First-principles data

Formula, Symmetry, System, Functional, Surface energy σ [J/m²], lab value
Nb3SnS6(0001) surface, "P6322, hexagonal", "top layer half a layer of Sn, then 3 S", r2SCAN meta-GGA, 0.2, -
SnZnZr6(211) surface, "Pm-3, cubic", "top layer 2 Zr, then Zr2ZnSn", r2SCAN meta-GGA, 1.6, -
Fe4CaO6(001) surface, "Cmcm, orthorhombic", "top layer half a layer of O, then Fe", r²SCAN+U, 1.2, -
face-centered cubic Ni(111) surface, -, "top layer Ni, then Ni", r2SCAN meta-GGA, 2.1, Ni (Fm-3m): mean surface energy = 2.28 J/m²
CoCs3Br5(101) surface, "I4/mcm, tetragonal", "top layer half a layer of Br, then Br and Cs", r²SCAN+U+rVV10, 0.2, -
CdCuF4(100) surface, "I4/mcm, tetragonal", "top layer 2 F, then CuCd", r2SCAN meta-GGA, 0.6, -
Bi5Sc6Te(131) surface, "C2/m, monoclinic", "top layer Bi5Sc6Te, then Bi5Sc6Te", r²SCAN+rVV10, 0.6, -
TiGa4O8(001) surface, "C2/m, monoclinic", "top layer O, then Ga", r2SCAN meta-GGA, 1.3, -
Mo3V3Sb2(01-12) surface, "R32, rhombohedral", "top layer Sb, then VMo", r2SCAN meta-GGA, 2.0, -
high-temperature clinoenstatite (MgSiO3), "C2/c, monoclinic", "(110) face, top layer O, then Mg", r2SCAN meta-GGA, 1.1, -
Ga2CuS4(100) surface, "P-42m, tetragonal", "top layer half a layer of Ga, then 2 S", r2SCAN meta-GGA, 0.5, -
Zr2FeNiIr2Al2, P-4m2, "(001) surface, ending in half a plane of NiIr over ZrAl", r2SCAN meta-GGA, 2.3, -